DFT results

r2SCAN gives a (0001)-oriented surface of Ni7Mo6 [R-3m, no. 166] a surface energy γ of 2.65 J/m².